crystal, symmetry, case, functional, remark, result
Ga13C2, R-3m, -, r2SCAN meta-GGA, -, bulk modulus B0 76 GPa
Rh3In, I4/mmm, "(100) surface, 7.9 Å thick film", r²SCAN+SOC, -, surface energy γ 2.0 J/m2
Ca3Ag2Zn, C2/m, -, HSE06 hybrid DFT, -, DOS near EF (about ±0.4 eV) 0.635 states/eV per atom
Co2Pt2Ni5, C2/m, -, EAM (force field), -, modulus of rigidity (Hill average) 66.08 GPa; E_VRH 178.4 GPa; Poisson's ratio (Voigt–Reuss–Hill average) 0.350; aggregate compressional wave velocity VP 4.716 km s⁻¹; transverse sound velocity vt of the polycrystalline aggregate 2.265 km s⁻¹; elastic Debye temperature θD 336.1 K
Ag6Al, C2/m, "(001) surface, 6.3 Å film", vdW-DF2, doubtful: it includes the strain energy of another functional's geometry, surface energy γ 0.8 J/m2
Rh5Co7, P3m1, -, DFT (PBEsol), -, single-crystal elastic constant C13 139.0 GPa; single-crystal elastic constant C33 439.0 GPa; single-crystal elastic constant C44 100.6 GPa; largest atomic spin magnetic moment 1.893 μB; Poisson's ratio (Voigt–Reuss–Hill average) 0.290
MnSnSe4, P-1, -, HSE06 hybrid DFT, -, computed bandgap 0.0 eV
Mn2Fe3Co6Ge, Immm, -, PET-OMat-S (machine-learned potential), -, modulus of rigidity (Hill average) 87.03 GPa; E_VRH 223.8 GPa; ω_max(Γ) of the simulation cell 288.5 cm^-1; ΔE_mix vs. Immm Mn5Co6Ge and Immm Fe5Co6Ge -4.879 meV per atom; Poisson's ratio (Voigt–Reuss–Hill average) 0.286; aggregate compressional wave velocity VP 5.915 km s⁻¹
Sr2MnO3F, P4/nmm, -, DFT-LDA, not the ground state, DOS near EF (about ±0.4 eV) 0.182 states/eV per atom; spin polarization ratio near the Fermi energy 77.98 %; largest atomic spin magnetic moment 3.398 μB
CoNi2Sn4, C2/m, "(110) surface, 7.6 Å thick film", HSEsol+SOC, -, electron work function 4.6 eV
RhNbO4, P2/c, "(010) surface, 11.4 Å thick film", HISS, -, computed bandgap 3.2 eV
LiNbO3-type MgTiO3, R3c, "Sr substituting for Ti, 1 in 8", SCAN0, -, computed E_LUMO − E_HOMO 3.158 eV; net spin magnetic moment per cell 2 μB; largest atomic spin magnetic moment 0.584 μB
KBr3, R-3m, "(11-20) surface, 10.6 Å film", HSE06 hybrid DFT, -, ionization potential (IP) 7.0 eV
CoPd, P-6m2, "(11-20) surface, 5.3 Å thick film", r2SCAN meta-GGA, -, surface energy γ 1.8 J/m2
Ir2Rh, -, "(001)-oriented slab, about 11 Å thick, with silver in place of the outermost rhodium", DFT (PBEsol), -, average nearest-neighbor distance 2.657 Å; height difference Δz between the highest and lowest atoms 10.06 Å; first-neighbor distance from a substitutional site to the film's host atoms 2.724 Å
WNi4, I4/m, "(101) surface, 9.0 Å film", HISS, -, computed bandgap 0.0 eV
Ti3W3Al2, R32, "(10-10) surface, 8.2 Å thick film", HSE06 hybrid DFT, doubtful: it includes the strain energy of another functional's geometry, surface energy γ 2.4 J/m2
MgVO2, C2/m, "substitutional yttrium impurity at the magnesium site (Y_Mg), substitution level 1/8", HSE06 hybrid DFT, "doubtful: the moment doesn't fit the electron count, so bands are partly filled on this k-mesh", computed largest gap near EF 1.010 eV; computed E_LUMO − E_HOMO 0.000 eV; net spin magnetic moment per cell 0.750 μB; largest atomic spin magnetic moment 2.584 μB
CdSn3Se4, R-3m, "(10-10) surface, 6.0 Å film", HSE06 hybrid DFT, -, ionization potential (IP) 4.9 eV
Y3O, P6_322, "neutral carbon at an interstitial site (C_i), supercell of 24 atoms", r²SCAN+D3(BJ), -, DOS near EF (about ±0.4 eV) 1.004 states/eV per atom
ZrNi5B2, Immm, "(100) surface, 8.4 Å thick film", r2SCAN meta-GGA, -, average nearest-neighbor distance 2.074 Å; extent of the slab's atomic coordinates along the surface normal 6.846 Å; shortest interatomic distance d_min 1.975 Å
ErNi2Ge2, I4/mmm, -, PBEsol+DMFT, 4f levels left out, computed bandgap 0.0 eV
galena (PbS), Fm-3m, "substitutional tungsten impurity at the lead site (WPb), substitution level 1/16", r²SCAN+rVV10, "doubtful: the moment doesn't fit the electron count, so bands are partly filled on this k-mesh", net spin magnetic moment per cell 3.335 μB; largest atomic spin magnetic moment 2.018 μB
Ba5Ta4O15, P-3m1, "Ir substituting for Ta (3-fold site), 1 in 4", DFT (PBEsol), -, net spin magnetic moment per cell 2 μB